Calculated properties

thermal Ir ALD (precursor: Ir(COD)Cp, reactant: O2, substrate: Ir(111)), doses: 10 Pa for 2 s then 100 Pa for 10 s, with 5 s purges, cod: 1,5-cyclooctadiene / a mean-field microkinetic model on optB88-vdW//rev-vdW-DF2 (worse than guessing on published processes) (remark: this model missed its lab check; the model has no sink for the precursor's carbon, so any that stays limits growth; self-limited growth) / net number of Ir atoms deposited per unit area per cycle at 300 °C: 0.42 atoms/nm²